First-principles data

Task: estimate the DFT-r2SCAN result for tetragonal YTaGe (No. 129).
Answer: N(E) within ~0.2 eV of E_F 0.929 states/eV per atom, polarization-averaged intraband plasma energy 3.146 eV, ħω_p,ab 3.405 eV, c-axis Drude plasma frequency 2.550 eV, direction-averaged resistivity scaling figure of merit (ρ_0λ) 14.88 10⁻¹⁶ Ω m² and ab-plane ρ × λ 12.72 10⁻¹⁶ Ω m²

Task: estimate the rVV10 result for TaMoS3Te (P3m1).
Answer: N(E) within ~0.2 eV of E_F 0.484 states/eV per atom, isotropic shear modulus μ (Hill approximation) 27.70 GPa, isotropic Young's modulus in the Voigt–Reuss–Hill (VRH) scheme 70.91 GPa, elastic stiffness constant C11 171.0 GPa, elastic stiffness constant C12 49.00 GPa and elastic stiffness constant C13 13.40 GPa